Computed values

Calculations on sulvanite Cu3NbTe4 (P-43m) with PBEsol yield a shear modulus (Hill average) of 23.94 GPa, a Young's modulus (Hill average) of 58.91 GPa, an elastic constant C11 of 70.61 GPa, an elastic constant C12 of 19.31 GPa and an elastic constant C44 of 22.87 GPa.